| formula | space group | case | method | remark | result |
|---|---|---|---|---|---|
| Ge | Fd-3m | interstitial C at the perfect screw dislocation, Burgers vector 1/2⟨110⟩, line along ⟨110⟩, core structure: glide set, reconstructed with a double period, one defect per 16.1 Å of line | HSE06 on r2SCAN geometries | not checked against measurements; an electronic state is unsure | stable q (core site, EF 48% of the way from VBM to CBM) 0.00 e; stable q (bulk site, EF 48% of the way from VBM to CBM) 0.00 e; bulk defect level (+1/0) above Ev 0.32 eV; bulk defect level (0/-1) above Ev 0.70 eV |
| carborundum | #216 | B_C at the C core of the Lomer edge dislocation, Burgers vector 1/2⟨110⟩, line along ⟨110⟩, glide plane (001), core structure: 5/7 ring, one defect per 12.3 Å of line | HSE06 on r2SCAN geometries | not checked against measurements; the crystal between the cell's cores is strongly sheared | ground-state charge of the core-segregated defect with EF at the middle of the band gap 0.00 e; ground-state charge of the defect in bulk material away from the dislocation, EF at the middle of the band gap -1 e; ε(+1/0) − E_VBM,bulk at the core 0.79 eV; ε(0/-1) − E_VBM,bulk at the core 1.15 eV; bulk defect level (+1/0) above Ev 0.13 eV; bulk defect level (0/-1) above Ev 0.67 eV |
| Si | Fd-3m | S on Si's site at the 90° Shockley partial, Burgers vector 1/6⟨112⟩, line along ⟨110⟩, glide plane (111), core structure: glide set, with the single-period reconstruction, one defect per 15.4 Å of line | HSE06 on r2SCAN geometries | not checked against measurements | ground-state charge of the core-segregated defect with EF at the middle of the band gap 0.00 e; ground-state charge of the defect in bulk material away from the dislocation, EF at the middle of the band gap 1 e; ε(+1/0) − E_VBM,bulk at the core 0.41 eV; bulk defect level (+2/+1) above Ev 0.55 eV; bulk defect level (+1/0) above Ev 0.92 eV |